First-principles data

ωB97X-D3(BJ) run on gas-phase protonolysis TS for BClI₂ + HI → BI₃ + HCl, reaction path with spin multiplicity 1 finished: distance between the B and Cl atoms of the bond being broken = 1.95 Å, B–Cl Mayer BO (bond being broken) = 0.88, distance between the H and I atoms of the bond being broken = 1.85 Å, H–I Mayer BO (bond being broken) = 0.54, forming B–I bond length = 2.34 Å, forming-bond B-I Mayer BO = 0.84
r²SCAN+rVV10 run on α-AlF₃(011̄2) at the hexacoordinated surface site, ligand transfer F* + AlCl(CH3)2 → CH3* + AlFCl(CH3), which hands CH3 to a top Al atom (originally bonded to 6 F; already with 1 CH3 in place of as many F), surface unit cell of 1.92 nm² (remark: this method missed its lab check on barriers; a lower path may exist) finished: activation energy Ea, referenced to the adsorbed state = 2.19 eV, relative energy of the transition state, with the separated reactants as zero = 0.01 eV, reverse barrier from the adsorbed products = 0.54 eV
r²SCAN+rVV10//rev-vdW-DF2 run on the reaction Al(C2H5)2(Cp)* → Al(C2H5)(Cp)* + C2H5* on Al/Cu-terminated θ-CuAl2(101) (remark: the same calculation in rev-vdW-DF2 missed its lab check) finished: ETS − EIS, with the adsorbed reactant as initial state = 0.39 eV, saddle-point energy with respect to the gaseous reactant = -1.16 eV
r2SCAN run on GaSb (F-43m) with P on 3.12% of the Sb sites (5.5×10²⁰ cm⁻³), periodic array of neutral dopants, at the undoped r2SCAN+rVV10 lattice, no spin-orbit coupling (remark: not checked against measurements) finished: shift with doping of the lowest-lying state of the split conduction band minimum (CBM) = -0.157 eV, fraction of conduction-band-edge spectral weight in the lowest of the split levels = 73 %, ΔEC on doping, 2nd-lowest sublevel of the split edge = 0.144 eV, Bloch spectral weight of the next-to-lowest level of the split CB edge = 24 %
HSE06 run on C on O's site with added F near the interface of amorphous HfO2 on amorphous In2O3, 2.3 Å into the amorphous In2O3 from interface 1 (remark: one site in one model; one charge is only metastable; the glass itself may hold the carrier; includes a wider rearrangement of the stack; an unsure charge correction; its depth differs with its charge; this method missed its lab check) finished: (+5/+3) charge transition level above the a-In₂O₃ VBM = 2.60 eV
r²SCAN + transition-state theory run on H at an interstitial site in a-In₂O₃, 180-atom supercell, sample 7 (remark: a learned potential made the glass; not checked against measurements) finished: ratio of proton to deuteron diffusivity at 100 °C = 3.7
r²SCAN-D4/SMD//B3LYP-D4 run on Ge–N bond cleavage in GeF₃-NHGe(OH)₃ (a cluster model of the oxidized germanium nitride surface) by F⁻ in aqueous solution, with 3 extra explicit water molecules and 1 M etchant, via an associative route (remark: this method missed its lab check; the change with temperature is unreliable) finished: log10 of the Eyring rate constant per bond (s⁻¹) at 80 °C and 1 M etchant = 5.5
r²SCAN+rVV10 run on a free-standing (0001) film of 6 cation layers cut from hexagonal (P-3m1) La2O3, indexed on a 3.9 × 3.9 × 6.1 Å cell, 2×2 cell, bare, doped with 1 Lu for La per 53 Å² cell, dopants in the second cation layer (remark: not checked against measurements) finished: mean change on doping in the bond vectors of cation layer 1, counted from the face near the dopants = 0.27 Å, mean change on doping in the bond vectors of cation layer 2, counted from the face near the dopants = 0.24 Å, mean change on doping in the bond vectors of cation layer 3, counted from the face near the dopants = 0.04 Å, mean change on doping in the bond vectors of cation layer 4, counted from the face near the dopants = 0.02 Å, mean change on doping in the bond vectors of cation layer 5, counted from the face near the dopants = 0.01 Å, mean change on doping in the bond vectors of cation layer 6, counted from the face near the dopants = 0.00 Å
HSE06 run on wurtzite AlN in P6₃mc, Sc_{Al}–V_{Al} complex, spin-1/2 center with charge -2 and roughly C1 symmetry finished: combined contribution of all aluminum atoms to the net spin magnetisation = 0.01 electrons, combined contribution of all nitrogen atoms to the net spin magnetisation = 0.99 electrons, combined contribution of all scandium atoms to the net spin magnetisation = 0.00 electrons
r²SCAN+rVV10 run on Ir(111) (clean), band of the umbrella of CH3 bonded to Pt (2 modes per cell) at the reacting site after the step Pt(MeCp)Me3 → Pt(MeCp)Me2* + Me*, 1.0 nm² supercell (remark: such values missed their lab check in r2SCAN+rVV10; other bonds also changed, which the equation doesn't show; the product may have lower forms) finished: intensity-weighted mean harmonic frequency = 1214 cm-1, harmonic vibrational frequency upon H-to-D isotopic substitution = 927 cm-1
TASK run on phosphorus substituting for silicon with added hydrogen close to the interface between SiO₂ and Si(001), at a depth of 7.8 Å in the Si from interface 1 (remark: one site in one model; a metastable level in HSE06; the passivant doesn't stay bonded at the defect; the same calculation in HSE06 missed its lab check) finished: +2/+1 trap level above the silicon valence band edge = 0.06 eV, +1/0 trap level above the silicon valence band edge = 0.05 eV
LAK on r²SCAN geometries run on a-InGaZnO (In:Ga:Zn = 1:3:2), Zn atom (bonded to 5 O at 1.96 to 2.24 Å), melt-quench model no. 6, without defects (remark: such values missed their lab check; a learned potential made the glass) finished: electric quadrupole interaction constant C_Q(⁶⁷Zn) = -18.5 MHz
optB86b-vdW on r²SCAN geometries run on VN in P6̄m2, nickel diffusion via vacancies, V-site substitutional–vacancy pair, vacancy also on the V site (remark: the same calculation in r2SCAN missed its lab check) finished: Q at fixed vacancy concentration = 1.92 eV
r²SCAN on r²SCAN+rVV10 geometries run on amorphous GeSe, reaction Ge-Se + HCl → Ge-Cl + H-Se of one molecule with one Ge-Se bond, at one 2.55 Å bond picked for a low transition state, with the attacked Ge bonded to 2 Se, and the leaving Se to 2 Ge at an angle of 107° to the bond (remark: barely checked against measurements; a learned potential made the glass; probably about 0.2 eV too low, to judge by coupled cluster on molecules; the attacked bond doesn't fully break) finished: energy of the activated complex relative to the free gas and the bare glass = 0.61 eV, barrier to reaction from the molecule's energetically most favourable state beside the bond = 0.27 eV
transition-state theory on rev-vdW-DF2//r²SCAN+rVV10 run on otherwise clean Si(001)-2×1, strained by −1.5% in its plane, reaction SiH3* → SiH2* + H* (decomposition of an adsorbed fragment; the group's H moves to a surface Si atom that is three or more bonds from its site, and its Si atom bonds to a surface Si atom that is two bonds from its site) at the two atoms of one dimer (Si-SiH3 and Si-H), 2.29 nm² cell (remark: r2SCAN+rVV10 missed its lab check on barriers; a bare dimer is flat rather than buckled in some state; a spin crossing wasn't calculated; its electronic state is in doubt) finished: log₁₀ of the first-order rate constant for barrier crossing at 400 °C, in s⁻¹ = 3.7, log₁₀ of the first-order rate constant for barrier crossing at 600 °C, in s⁻¹ = 5.7, log₁₀ of the first-order rate constant for barrier crossing at 800 °C, in s⁻¹ = 7.0, log₁₀ of the first-order rate constant for barrier crossing at 1000 °C, in s⁻¹ = 7.9
HSE06 on r²SCAN+rVV10 geometries run on Ho-doped tetragonal (P42/nmc) ZrO₂ with Ho on 12.5% of cation sites and compensating vacancies on 3.12% of O sites, stress-free, Zr₂₈Ho₄O₆₂ SQS supercell, one configuration (remark: the same calculation in r2SCAN+rVV10 missed its lab check; a more distorted form of the stress-free polar phase is lower) finished: energy relative to the polar o-phase (Pca2_1) = -41.7 meV per formula unit
HSE06 on r²SCAN geometries run on a-InGaZnO (In:Ga:Zn = 1:3:6), Zn atom (bonded to 4 O; 2.21 Å from the defect) at an O vacancy (charge +2; the missing O was bonded to 1 In and 3 Zn; nearest metals Zn at 2.2 Å, Zn at 2.2 Å, Zn at 2.3 Å, In at 2.4 Å and Zn at 3.0 Å) (remark: such values missed their lab check; a learned potential made the glass; includes a lasting rearrangement of the glass) finished: electric quadrupole interaction constant C_Q(⁶⁷Zn) = 26.6 MHz
r²SCAN+rVV10 on rev-vdW-DF2 geometries run on bare WC(0001), ending in W, ordered monolayer of the carboxylic acid C5H10O2 (R-COOH → RCOO* + ½ H2, R = butyl), molecules packed at 5.47 per nm², 2 to a cell (remark: not checked against measurements) finished: substrate work function before coating = 5.15 eV
LAK on r²SCAN geometries run on amorphous indium gallium oxide with an atomic In:Ga ratio of 2:1, O atom (bonded to 3 In and 1 Ga; to 2 In and 1 Ga without the defect; 2.68 Å from the defect) at interstitial H (charge -1; as H on metal; nearest metals In at 1.7 Å, Ga at 2.6 Å, In at 2.8 Å, In at 3.0 Å and In at 3.4 Å) (remark: such values missed their lab check; a learned potential made the glass; usually not the lowest form at this charge; includes a lasting rearrangement of the glass) finished: NQCC C_Q for ¹⁷O = 3.72 MHz
r²SCAN with half a core hole run on amorphous indium zinc oxide with an atomic In:Zn ratio of 2:1, O atom (neighbours Zn at 1.92 Å (which has 4 O), In at 2.07 Å (6 O), In at 2.09 Å (5 O)), quenched structure 4, no defects, broadening of 1 eV, energy axis shifted so the ZnO peak matches experiment (remark: such values missed their lab check; a learned potential made the glass) finished: photon energy at which the O K-edge absorption cross section first reaches 0.25 Mb = 531.10 eV, centroid energy of the O K-edge absorption spectrum between 528 and 548 eV = 538.58 eV, energy of the 1st of 2 peaks in the oxygen K-edge X-ray absorption spectrum = 532.8 eV, O K-edge absorption peak energy (2nd of 2 peaks) = 537.7 eV
HISS run on cubic Y2O3 in Ia-3, F on O's site, net spin 1 μB at charge 0 and 0 μB at charge -1, in a metastable form at charge 0 (remark: it has rearranged away from the named sites; the host also self-traps holes; such values missed their lab check) finished: free-to-bound emission linewidth at 0 K (hole capture in charge state -1) = 0.49 eV
HSE06 run on zinc-blende ZnS in F4̄3m, Al_{Zn}–Hᵢ complex, most stable configuration of each charge state (remark: the pair may not be bound; not checked against measurements) finished: (+2/0) charge transition level above the VBM = 1.44 eV, pressure coefficient of the (+2/0) transition level relative to the valence band maximum = -56 meV/GPa, d(EC − ET)/dp, +2/0 level = 119 meV/GPa
rev-vdW-DF2 run on the reaction C2H5* → CH3CH* + H* on Al-terminated D023-ZrAl3(110) finished: dTS(C-H), breaking bond = 1.69 Å, magnitude of the imaginary vibrational wavenumber at the saddle point, slab kept rigid = 1201 cm-1, net charge on the adsorbate at the saddle point (Bader partitioning) = -1.42 e, ZPE correction to Ea,fwd = -0.17 eV
ωB97M-V//ωB97X-D3(BJ) run on vapor-phase oxidative addition (OA) step PtCl₂(CO)₂ + GeH₄ → PtH(GeH₃)Cl₂(CO)₂ (remark: this method missed its lab check on transition metals' reaction enthalpies) finished: reaction enthalpy ΔHr (298 K) = 19.2 kJ/mol, Gibbs free energy change for the reaction at 100 °C and 1 bar = 67.3 kJ/mol, Gibbs free energy change for the reaction at 200 °C and 1 bar = 80.8 kJ/mol, Gibbs free energy change for the reaction at 300 °C and 1 bar = 94.3 kJ/mol, Gibbs free energy change for the reaction at 400 °C and 1 bar = 107.6 kJ/mol